First-principles data

- 4H-SiC, niobium substituting for silicon, 4H polytype, charge 0, spin 1/2, on the quasi-cubic site of Si, about C1 symmetry, nucleus: Si with 4 C at 1.85 to 1.89 Å, 3.11 Å from the atom with the most spin: DD-PBE0 on HSE06 geometries (remark: not fully relaxed; the isotropic part lacks core polarization) isotropic ²⁹Si hyperfine coupling a -48.1 MHz, axial ²⁹Si hyperfine coupling b (A∥ = a + 2b) -2.04 MHz